Task: estimate the PBEsol result for Zr₆AlGa₂N₃ (C2/m).
Answer: minimum optical phonon frequency ω_min at the Γ point (imaginary modes negative) 84.58 cm-1